According to LAK on r2SCAN geometries, a Ga atom (bonded to 4 O; 3.59 Å from the defect) at interstitial H (charge -1; as H on metal; nearest metals Ga at 1.6 Å, Ga at 2.3 Å, Ga at 2.6 Å, Ga at 3.0 Å and Ga at 3.2 Å) in amorphous oxide of Ga and Zn in the atomic ratio 5:1 (remark: such values missed their lab check; a learned potential made the glass; usually not the lowest form at this charge) has a quadrupole coupling C_Q of ⁷¹Ga of -34.2 MHz. At the HSE06 on r2SCAN geometries level, a Ga atom (bonded to 4 O; 3.60 Å from the defect) at an O vacancy holding one H (charge -1; as H on metal; the missing O was bonded to 3 Ga; nearest metals Ga at 1.5 Å, Ga at 1.7 Å, Ga at 2.1 Å, Zn at 3.6 Å and Ga at 3.6 Å) in amorphous oxide of Ga and Zn in the atomic ratio 2:1 (remark: such values missed their lab check; a learned potential made the glass; metals trap two of the electrons) shows a quadrupole coupling C_Q of ⁷¹Ga of -12.2 MHz. According to DFT-r2SCAN, a Ga atom (bonded to 5 O; to 4 O without the defect; 3.16 Å from the defect) at interstitial H (charge -1; as a hydroxyl; nearest metals Ga at 2.2 Å, Ga at 2.4 Å, In at 2.7 Å, In at 3.0 Å and Ga at 3.2 Å) in amorphous oxide of In and Ga in the atomic ratio 1:5 (remark: such values missed their lab check; a learned potential made the glass; metals trap two of the electrons, and in HSE06 such forms are almost never as stable as charge +1; includes a lasting rearrangement of the glass) has a quadrupole coupling C_Q of ⁷¹Ga of 16.9 MHz and a field-gradient asymmetry η of 0.68.